DFT results

HfTi₃N₄ [Cmmm] was studied in r2SCAN+rVV10, where its elongation of the equilibrium shape equals 1.02, its flatness of the equilibrium shape equals 1, its mean surface energy of the equilibrium shape equals 1.813 J/m², its formation energy of a 5 nm particle equals -1.835 eV per atom and its sphericity of the equilibrium shape equals 0.81.
the BaAs₂O₆ (110) surface [C2/c] was studied in r2SCAN+rVV10 (remark: about 1.1 eV more on a face of like energy), where its semilocal electron affinity equals 2.65 eV and its semilocal ionisation energy equals 6.48 eV.
Within r2SCAN meta-GGA, SmOF [R3̄m] (remark: 4f moments left out) is found to have a magnetic moment of 0.0 μB per atom.
Pd₃Cu [I4/mmm] was studied in r2SCAN meta-GGA, where its density equals 11.22 g/cm³, its energy above competing phases equals 6 meV/atom, its cohesive energy equals 4.10 eV/atom and its states at Fermi level equals 1.06 per eV per atom.
Within r2SCAN meta-GGA, the Hf₄Re₃Al (010) surface [Pmmm] is found to have a surface energy of 2.5 J/m².
SnP₂S₆ [R3] was studied in r2SCAN+rVV10, where its bulk modulus equals 25 GPa.
Ag₂InGaSeS₃ [P1] was studied in HSE06 hybrid DFT, where its calculated least direct gap equals 1.66 eV.
Mg₁₅PdSi₈O₃₂ [R3̄m] was studied in r2SCAN0 (remark: the magnetic order is undecided), where its magnetic moment equals 0.0 μB per atom.
the famatinite Cu₃SbS₄ (112) surface [I4̄2m] was studied in r2SCAN+rVV10, where its surface energy equals 0.5 J/m².
In₂SeS [R3m] was studied in r2SCAN meta-GGA, where its hole mass in the lightest direction equals 0.13 mₑ, its hole mass in the heaviest direction equals 1.86 mₑ, its density-of-states mass of the holes equals 0.80 mₑ, its holes' distance to the next band at their edge equals 0.97 eV, its holes' least distance to the next band, among the states near their edge equals 0.87 eV and its distance from the holes' edge to the other spin's equals 0.00 eV.
Sc₃P₂S [Immm] was studied in r2SCAN meta-GGA, where its magnetic moment equals 0.0 μB per atom.
Sc3GeN [P4/mbm] was studied in r2SCAN meta-GGA, where its formation energy equals -1.3 eV per atom.
Within HSE06 hybrid DFT, CuRhSnS₄ [Imma] is found to have a formation energy of -0.6 eV per atom.
Within r2SCAN meta-GGA, CuZn₂GaTe₄ [I4̄2m] is found to have a formation energy of -0.5 eV per atom.
Within r2SCAN+rVV10, Rb₂SeS [Cmcm] is found to have a bulk modulus of 18 GPa.
α-Bi₂Mo₃O₁₂ was studied in r2SCAN meta-GGA, where its bulk modulus equals 53 GPa.